Simulation summary

compound; space group; method; ⟨d_NN⟩ (Fe site, 6-fold coordination) [Å]
LiFeAs2O7; No. 5; PBEsol; 1.999
H2FeSeO5; C2/c; PBE; 2.129